First-principles data

We ran DFT (PBEsol) on LaYTa2O8 in Cm (2 + 2 superlattice) and found that its formation energy is -3.29 eV per atom.
When Zr2TiSnS2Se6 in Cm (1 + 1 superlattice) is calculated with BEEF-vdW (remark: doubtful: it includes the strain energy of another functional's geometry), the formation energy is -1.03 eV per atom.
We ran SevenNet-0 (machine-learned potential) on Cr6CuPt in Pm-3 (1 + 1 superlattice) and found that its formation energy is 0.02 eV per atom.
When TiZnMg2 in P4/mmm is calculated with DFT (PBEsol), the formation energy is 0.04 eV per atom.
When HgAsP in R3m is calculated with HSE06 hybrid DFT (remark: doubtful: it includes the strain energy of another functional's geometry), the formation energy is 0.05 eV per atom.
When Y5P in R-3m is calculated with SevenNet-0 (machine-learned potential) (remark: doubtful: it relaxed to a cell whose proportions differ from the given one's by over 8%), the formation energy is -0.46 eV per atom.
We ran PET-OMAD-S (machine-learned potential) on HfNb2N in P4/nmm and found that its formation energy is -0.93 eV per atom.
We ran MS-PBEl on Y2AgMg in Fm-3m (remark: doubtful: it includes the strain energy of another functional's geometry) and found that its formation energy is -0.20 eV per atom.
We ran PBEsol+D3(BJ) on ordered CsSn0.5Ge0.5ClBr2 in Cm (2 + 2 superlattice) (remark: doubtful: it includes the strain energy of another functional's geometry) and found that its formation energy is -1.46 eV per atom.
We ran OFR2 on ordered Pd3Al0.5In0.5 in Fm-3m (1 + 1 superlattice) and found that its formation energy is -0.50 eV per atom.
When ordered K0.5Rb0.5BrF in Cmme (2 + 2 superlattice) is calculated with PET-MAD-S 1.6+D3(BJ) (machine-learned potential), the formation energy is -2.11 eV per atom.
We ran RPA@PBEsol on VTe2 in P-3m1 (remark: doubtful: it includes the strain energy of another functional's geometry) and found that its formation energy is -0.40 eV per atom.
We ran DFT (PBEsol) on VFe2Pt2 in C2/m (remark: doubtful) and found that its formation energy is -0.28 eV per atom.
We ran DFT (PBEsol) on Ti4Mn3Rh in P4/mmm and found that its formation energy is -0.47 eV per atom.
When MgZnC in P4/mmm (2 + 2 superlattice) is calculated with TM, the formation energy is 0.44 eV per atom.
When ordered Fe2NiAl0.5Ga0.5 in P-4m2 (1 + 1 superlattice) is calculated with PET-OMat-S (machine-learned potential), the formation energy is -0.22 eV per atom.
When MnRhCoGa in F-43m is calculated with HSE06 hybrid DFT (remark: doubtful: it includes the strain energy of another functional's geometry), the formation energy is -0.51 eV per atom.
When TiTaV2Ge2 in P4mm is calculated with r²SCAN-L (remark: doubtful: it includes the strain energy of another functional's geometry), the formation energy is -0.46 eV per atom.
When ordered Ba0.5Sr0.5CaAg in Amm2 (1 + 1 superlattice) is calculated with MACE-MPA-0 (machine-learned potential), the formation energy is -0.17 eV per atom.
We ran optB88-vdW on Zr6SnPb in P-3m1 (2 + 2 superlattice) (remark: doubtful: it includes the strain energy of another functional's geometry) and found that its formation energy is -0.24 eV per atom.
We ran mBEEF on PdAuSn8 in P2/c (2 + 2 superlattice) (remark: doubtful: it includes the strain energy of another functional's geometry) and found that its formation energy is -0.17 eV per atom.
We ran PET-OMat-S (machine-learned potential) on Cu2GeSTe2 in Imm2 and found that its formation energy is -0.15 eV per atom.
We ran DFT (PBEsol) on Ca2Pb4Te3Se3 in Pmmm (1 + 1 superlattice) and found that its formation energy is -0.86 eV per atom.
When ordered RbSr0.5Ca0.5P in P-4m2 is calculated with HSE06 hybrid DFT, the formation energy is -0.80 eV per atom.
We ran r2SCAN meta-GGA on BaBiN3 in Pm-3m and found that its formation energy is 0.82 eV per atom.
We ran DFT-LDA on Ti2CO in P4/mmm (remark: doubtful: it includes the strain energy of another functional's geometry) and found that its formation energy is -1.96 eV per atom.
When ordered Si0.5Ge0.5S2 in I-4 (1 + 1 superlattice) is calculated with optB88-vdW (remark: doubtful: it relaxed to a cell whose proportions differ from the given one's by over 8%), the formation energy is -0.64 eV per atom.
When Y3PtZn2 in P4/mmm is calculated with PET-OMat-S (machine-learned potential), the formation energy is -0.68 eV per atom.
When Ta2WAl in P4/mmm is calculated with PET-MAD-S 1.6 (machine-learned potential), the formation energy is -0.13 eV per atom.
We ran BEEF-vdW on ordered Zr0.5Ti0.5Ir3 in R-3m (2 + 2 superlattice) (remark: doubtful: it includes the strain energy of another functional's geometry) and found that its formation energy is -0.71 eV per atom.
Experiment gives Ni3C (hexagonal, R-3c) a formation enthalpy of 36 kJ/mol (298 K). When nickel carbide in R-3c is calculated with r2SCAN meta-GGA, the formation energy is 0.04 eV per atom.
We ran SCAN+rVV10 on MoTe2F in R-3m (remark: doubtful: it includes the strain energy of another functional's geometry) and found that its formation energy is -0.41 eV per atom.